{"formula": "wz-AlN with La on 16.7% of all cation sites, added plane by plane to adjacent (0001) layers", "case": "zero stress, Al40La8N48 supercell, homogeneous polarization switching via the layered hexagonal phase", "xc": "r2SCAN meta-GGA", "remark": "the same calculation in r2SCAN+rVV10 missed its lab check; real films switch at far lower fields", "homogeneous-switching coercive field from the path's steepest slope, forward [MV/cm]": 35.7, "ideal coercive field from the steepest point of the switching energy profile, backward [MV/cm]": 35.8}
{"formula": "wurtzite AlN with Zn on 16.7% of the cation sites and Hf on 16.7% of the cation sites", "case": "stress-free, one quasi-random Al32Zn8Hf8N48 cell, uniform polarization reversal through the layered hexagonal structure", "xc": "DFT-LDA", "remark": "the same calculation in r2SCAN+rVV10 missed its lab check; real films switch at far lower fields", "homogeneous-switching coercive field from the path's steepest slope, forward [MV/cm]": 17.2, "ideal coercive field from the steepest point of the switching energy profile, backward [MV/cm]": 17.1}
{"formula": "polar orthorhombic (Pca21) HfO2 with La on 6.25% of the cation sites, Al on 6.25% of the cation sites and compensating vacancies on 3.12% of the O sites", "case": "stress-free, one quasi-random Hf28La2Al2O62 cell, uniform polarization reversal with the polar and spacer layers swapping roles", "xc": "r2SCAN+rVV10", "remark": "this method missed its lab check; the polar phase is strongly distorted; includes an atom's hop to another site; real films switch at far lower fields", "homogeneous-switching coercive field from the path's steepest slope, forward [MV/cm]": 8.5, "ideal coercive field from the steepest point of the switching energy profile, backward [MV/cm]": 7.1}
{"formula": "wurtzite GaN in which Zn replaces 4.17% of the cations and O replaces 4.17% of the anions", "case": "stress-free, single Ga46Zn2N46O2 special quasirandom structure, collective polarization reversal through the hexagonal-BN-like intermediate", "xc": "DFT-LDA", "remark": "the same calculation in r2SCAN+rVV10 missed its lab check; real films switch at far lower fields", "homogeneous-switching coercive field from the path's steepest slope, forward [MV/cm]": 40.0, "ideal coercive field from the steepest point of the switching energy profile, backward [MV/cm]": 40.0}